First-principles data

compound	symmetry	theory	static dielectric constant ε_0
scandium aluminate perovskite	-	r²SCAN	18.2
AgIn2AsS2	I-4m2, no. 119	HSEsol	11.0